Simulation summary

Within DFT (r2SCAN), intermetallic SrAu$_2$GaAl (space group I-4m2, tetragonal) is found to have an electronic density of states near the Fermi level (within about 0.2 eV) of 0.459 states/eV per atom.

GaAl$_5$P$_5$As (space group P3m1, trigonal) was studied in DFT (r2SCAN), where its volume equals 20.8 Å³/atom.

Within DFT-PBEsol, InAl$_3$Sb$_2$As$_2$ (space group R3m, rhombohedral) is found to have an E$_f$ of -0.18 eV/atom.

Sc5Ir4Ga (space group P4/mmm) was studied in PET-OMat-S (machine-learned potential), where its E$_f$ equals -0.94 eV/atom.

Within DFT-PBEsol, beryllium selenide (BeSe$_2$) (space group Pnnm, orthorhombic) (under an applied pressure of 2 GPa) is found to have a volume of 16.8 Å³/atom.

MgYNO (space group Pca21) was studied in DSH, where its theoretical E$_g$ (direct) equals 2.299 eV.

Within DFT (LDA), GeF$_4$ (space group C2/c, monoclinic) is found to have a theoretical E$_{gap}$ of 5.49 eV.

orthorhombic AlLiSe₂ (space group Aem2, No. 39) was studied in DFT (r2SCAN), where its conduction-band effective mass equals 0.34 m_e.

C$_3$H$_6$S (space group P2$_1$/c, monoclinic) was studied in HSE06+D3(BJ) (remark: doubtful: it includes the strain energy of another functional's geometry), where its E$_f$ equals -0.09 eV/atom.

C16H12O2Se9 (space group P-1) (on the lattice of C16H12O2S9) was studied in DFT (LDA), where its harmonic average of the effective mass of holes over crystal directions equals 1.646 m_e.

Within DFT-PBEsol, barium lutetium oxide (Ba$_2$Lu$_2$O$_5$) (space group P4/mmm, tetragonal) is found to have an E$_f$ of -3.13 eV/atom.

Within DFT (r2SCAN), intermetallic Co$_5$Fe (space group Cmmm, orthorhombic) is found to have an electronic density of states near the Fermi level (within about 0.2 eV) of 0.612 states/eV per atom, a spin polarisation in the vicinity of the Fermi level of -55.75 % and a largest single-site spin moment (m$_{max}$) of 2.957 Bohr magnetons.

Ir$_7$Ge$_2$Si$_2$ (space group P3m1, trigonal) was studied in DFT (LDA) (remark: doubtful: it includes the strain energy of another functional's geometry), where its E$_f$ equals -0.10 eV/atom.

Ta$_2$MoSi$_5$C$_8$ (space group R3m, rhombohedral) was studied in PET-OMAD-S (machine-learned potential) (remark: without LO-TO splitting), where its highest optical phonon frequency at Γ equals 834 1/cm.

Within DFT (LDA), C$_6$Br$_4$S$_4$ (space group P2$_1$/c, monoclinic) is found to have a conduction-band effective mass of 2.17 m_e.

Within EV93, calcium platinum silicide (Ca$_2$Pt$_6$Si) (space group C2/m, monoclinic) is found to have an electronic density of states near the Fermi level (within about 0.2 eV) of 0.337 states/eV per atom.